First-principles data

NbKB2O6 (Pna2_1, no. 33)
functional: r2SCAN
electronic part of the relative permittivity (εel): 3.23

BiOCl (Pnma)
functional: r2SCAN+rVV10
formation enthalpy: -1.42 eV atom⁻¹
lab value: BiOCl (P4/nmm): formation enthalpy -87.3 kcal/mol, or -1.26 eV/atom (298 K)